* rhombohedral AlLaO3, substitutional ruthenium on the lanthanum site (RuLa): r2SCAN Bader charge of the Ru atom (defect charge +1) 1.66 e, Bader charge of the Ru atom (defect charge 0) 1.41 e, Bader charge of the Ru atom (defect charge -1) 1.02 e, Bader charge of the Ru atom (defect charge -2) 0.79 e, Bader charge of the Ru atom (defect charge -3) 0.27 e